Computed values

cubic YCu3O4 (Pm-3n)
functional: r²SCAN
elongation of the Wulff shape: 1
equilibrium crystal shape (ECS) flatness: 1
weighted surface energy γ̄ (Wulff shape): 0.93 J m-2
formation energy of a 5 nm nanoparticle: -1.542 eV per atom
Wadell sphericity of the Wulff polyhedron: 0.95

C40 tantalum disilicide(0001) surface (P6422)
functional: r²SCAN
remark: on (0001), next to Ta
kinetic barrier to dissociation of surface-bound H2 with the r2SCAN meta-GGA: 0.14 eV
DFT-r2SCAN transition-state energy for bond cleavage in H2: -0.46 eV

hexagonal U2Co3Be (P63/mmc)
functional: GGA-PBEsol
total magnetic moment per atom: 0.00 μB per atom

monoclinic CuSc4Nb5O20 (P2/c)
functional: r²SCAN
heat of formation: -3.06 eV per atom

rhombohedral Sr3WO6 (tristrontium tungstate) (R-3)
functional: r2SCANh
volume: 15.9 Å³ per atom

cubic LiNi2Al(210) surface (Fm-3m)
functional: r²SCAN
workfunction: 3.86 eV

rutile titanium dioxide
functional: r2SCAN+U
heat of formation: -3.29 eV per atom
experimental value: formation enthalpy = -218 kcal/mol (rutile)

tetragonal Na2PtCuAl4Si2(001) surface (I4/mmm)
functional: r²SCAN
surface formation energy: 0.25 J m-2

monoclinic Bi3MoO6Cl3 (C2/m)
functional: r2SCAN+D4
heat of formation: -1.63 eV per atom

tetragonal LuPaO4 (I41/amd)
functional: r2SCAN, Reuss's bound at 300 K
r2SCAN-calculated K_Reuss at 300 K: 207.6 GPa

cubic PtCd3 (Pm-3m)
functional: r²SCAN
total magnetic moment per atom: 0.00 μB per atom

Si39P2Se40S39 (P1)
functional: vdW-DF3-opt2
total magnetic moment per atom: 0.00 μB per atom